Simulation summary

Formula & Symmetry & System & Functional & Remark & Result \\
\hline
Y6BiO12 & R-3 & -1.6% uniaxial strain along [0001] & MACE-MPA-0 (machine-learned potential) & - & lowest zone-center optical phonon frequency (negative if imaginary) 108.3 cm^-1 \\
AlZnMg & P$\bar{6}$2m & - & DFT-PBEsol & - & electrical resistivity at 300 K 8.1 μΩ cm \\
AlRu & P4/mmm & - & HSE03 & - & N(E) within ~0.2 eV of E$_F$ 0.664 states/eV per atom; average band velocity magnitude at E$_F$ 6.294 10⁵ m/s \\
Zn$_4$MgSTe$_4$ & I$\bar{4}$ & - & DFT-HSE06 & - & calculated band-gap energy 2.43 eV \\
V3Pd4 & P6/mmm & - & DFT-r2SCAN & - & V/N 14.1 Å³ per atom \\
InNiLa$_2$C & P4/mmm & - & DFT-HSE06 & doubtful: a missing or small moment may come from starting with too little spin, or none & N(E) within ~0.2 eV of E$_F$ 0.666 states/eV per atom \\
Mo$_3$W$_5$ & P4/mmm & - & DFT-HSE06 & - & formation enthalpy 0.00 eV atom⁻¹ \\
AuCuLu$_2$ & Fm$\bar{3}$m & - & DFT-HSE06 & - & formation enthalpy -0.59 eV atom⁻¹ \\
Zn$_2$CdMg & I4/mmm & - & BEEF-vdW & - & lowest zone-center optical phonon frequency (negative if imaginary) 83.45 cm^-1 \\
CaMnCr4Se8 & F-43m & +0.5% uniaxial strain along [111] & PET-OMat-S (machine-learned potential) & - & V/N 23.2 Å³ per atom \\
PbCl$_2$ & P2$_1$/m & +1.5% biaxial strain parallel to (100) & AM05 & - & energy difference ΔE with respect to the unstrained lattice 1.185 meV/atom; mean in-plane stress (negative in compression) 0.431 GPa \\
Sn3GeSe4 & Cm & at 1.5 GPa & LC-ωPBE & - & calculated band-gap energy 4.29 eV \\